Q: What does r²SCAN+rVV10 give for the (112̄0) facet of rhombohedral CsPbF₃?
A: The surface energy is 0.26 J/m².

Q: What does r²SCAN+rVV10 give for the (112) facet of ScMgAl₂ (P4₂/mmc)?
A: The work function is 4.01 eV.

Q: What does PBEsol give for Ca₅Tm₁₀H₄O₁₀F₁₆ (P3̄m1) (remark: 4f moments left out)?
A: The net magnetic moment is 0.00 μB per atom.

Q: What does DD-r²SCANH with spin-orbit coupling give for MgBe3Te4 (I-42m)?
A: The calculated band gap is 2.88 eV.

Task: estimate the r²SCANh result for TeSe (P3₁21).
Answer: calculated band gap 1.45 eV
Measurements on Se0.5Te0.5 (alloy, P3121) find an optical gap of 0.75 eV (approximate, nominal composition, optical absorption).

Task: estimate the r²SCAN+rVV10 result for the (112) facet of TiF₄ (I4/mmm) (remark: may be polar).
Answer: surface energy 1.50 J/m²

Q: What does vdW-DF3-opt2 give for CsCdInS₃ (Cmcm)?
A: The density is 4.65 g/cm³ and the energy above competing phases is 92 meV/atom.

Task: estimate the r2SCAN result for CuFe₄AlS₈ (F4̄3m).
Answer: volume 17.7 Å³ per atom